Simulation summary

[DFT-HSE06] polar Pca2₁ ZrO2 containing Gd on 6.25% of cation sites together with compensating O-site vacancies on 1.56% of O sites, cell and ions relaxed to zero stress, single Zr30Gd2O63 SQS cell, single-domain state, 1 along the long axis, 3 along P measured from the fluorite phase (remark: not checked against measurements): stiffness matrix element C11 = 336 GPa, stiffness matrix element C22 = 391 GPa, stiffness matrix element C33 = 396 GPa, stiffness matrix element C23 = 134 GPa, stiffness matrix element C13 = 106 GPa, stiffness matrix element C12 = 135 GPa
[rev-vdW-DF2] CH3CH(CH2)O on the Si/Ti-terminated C54 TiSi2(131) surface (a < b < c setting): q_ads (Bader) = -1.19 e, work function shift on adsorption at 1 adsorbate per 1.11 nm² = -0.24 eV, largest harmonic frequency of the adsorbed species = 3024 1/cm
[transition-state theory with Eckart tunneling on PW6B95-D3(BJ)//ωB97X-D3(BJ)] silylation channel of the gas-phase Al(CH3)2Cl + SiHCl3 reaction leading to Al(SiCl3)(CH3)Cl + CH4 (remark: not checked against measurements): log10 of the high-pressure-limit rate constant (cm³ molecule⁻¹ s⁻¹) at 100 °C = -32.2, log10 of the high-pressure-limit rate constant (cm³ molecule⁻¹ s⁻¹) at 200 °C = -28.6, log10 of the high-pressure-limit rate constant (cm³ molecule⁻¹ s⁻¹) at 300 °C = -26.2, log10 of the high-pressure-limit rate constant (cm³ molecule⁻¹ s⁻¹) at 400 °C = -24.5
[DD-r2SCAN] monoclinic HfO2, Au on the Hf site (Au_Hf), spin state with total moment 1 μB for defect charge 0 and 0 μB for defect charge -1 (remark: one charge is never the lowest (negative U)): ΔQ (0/-1) = 3.50 amu^½ Å, ΔR_max between charge states 0 and -1 = 0.20 Å
[r2SCAN+rVV10] polar Pca2₁ ZrO2 containing Ga on 12.5% of cation sites together with compensating O-site vacancies on 3.12% of O sites, (001) epitaxial film, 0% biaxial strain, alloy modeled by one Zr28Ga4O62 SQS (remark: not checked against measurements; the polar phase is strongly distorted; linear only in small fields): mean static dielectric constant at fixed strain = 33.7, clamped out-of-plane dielectric constant of the film (static) = 49.5, clamped static relative permittivity along a (long axis) = 20.4, constant-strain static dielectric constant, b-axis component = 31.1, εc at fixed strain (static, polar axis) = 49.5
[DFT-HSE06] rutile O2Sn (No. 136), Ga on the Sn site (Ga_Sn), charge +1, spin 1, about C2v symmetry, nucleus: Sn with 6 O at 2.05 to 2.09 Å, 4.86 Å from the atom with the most spin, mean of 4 alike: local spin population from Voronoi analysis = 0.000 electrons
[DFT-HSE06] O interstitial in an amorphous In-Zn mixed oxide (In:Zn = 5:1 by moles of metal), site where the 0 charge state forms a peroxide anion, one O coordinated to three In at 2.19, 2.20 and 2.64 Å, the other to two In at 2.13 and 2.29 Å (remark: a learned potential made the glass; not checked against measurements, and a related check on crystals missed; a single hole may be bound too weakly; one site in one model): transition level ε(1-/2-) measured down from the CBM = 0.52 eV, transition level ε(1-/2-) measured from the VBM = 1.38 eV
[DFT-r2SCAN] an O vacancy near the interface of amorphous Al2O3 on bixbyite In2O3(001), 4.7 Å into the bixbyite In2O3 from interface 1, total charge 0, reaction: the O vacancy + H2 → 2 H on its cations (remark: one path at one site in one model; an end point may not be fully relaxed; not checked against measurements): reverse reaction barrier = 1.34 eV